{"formula": "HBr on a-SiO₂ with 2.1 Me3SiO and 2.1 OH per nm²", "case": "associative (non-dissociative) adsorption at 0.69 nm⁻²", "xc": "RPBE-D3//r²SCAN+rVV10", "remark": "not checked against measurements; one small patch, and a learned potential made the glass; the surface is metastable, as it has a lower form", "adsorbate binding energy Eb (more negative = stronger binding) [eV]": -0.36}